Simulation summary

| Formula | Case | Functional | Remark | Result |
|---|---|---|---|---|
| hydroxylated anatase TiO2(001), with 4.7 terminal OH per nm² | surface O atom (bonded to Ti, and to Ti of the adsorbate; level with the adsorbate-free surface's top heavy atom) beside the adsorbed product of the step O-Ti(NMe2)3* + H2O → O-Ti(NMe2)2(OH)* + HNMe2 (earlier: Ti(NMe2)4 binds at O-H and loses NMe2 as HNMe2), coverage 0.78 per nm² | r²SCAN+rVV10 | the real surface's full reconstruction is left out; the product may have lower forms | r(O-Ti) 1.74 Å; d(O–Ti_ads) 1.89 Å |
| (111)-oriented TiN with O on every N site of the next growth layer and H attached to one of every three such O atoms | surface O atom (bonded to 3 Ti; accepting an H bond from N; 0.1 Å below the adsorbate-free surface's top heavy atom) beside reacted NEt3 (turned into C6H16N (with H from the slab, with no bond to the surface)), areal coverage of 1.08 per square nanometer | r²SCAN+rVV10 | an idealized termination; other products may be lower | r(O-Ti) 2.03 Å; H-bond distance as acceptor, measured to the H on the donor N 1.47 Å |
| α-cristobalite SiO2(101) with 4.9 single silanols per nm² | O atom (in C3H11HfO6Ti; bonded to Ti and Hf; accepting an H bond from O) of the adsorbed product of the step Hf-O-H* + Ti(OMe)4 → Hf-O-Ti(OMe)3* + MeOH (earlier: HfCl4 binds at O-H and loses Cl as HCl, then H2O replaces the grafted group's Cl with OH, releasing HCl (three times)), coverage 0.61 per nm² | r²SCAN+rVV10 | the product may have lower forms | r(O-Ti) 1.79 Å; r(O-Hf) 2.07 Å; H-bond distance as acceptor, measured to the H on the donor O 1.74 Å; vertical distance above the highest heavy atom of the adsorbate-free surface 1.3 Å |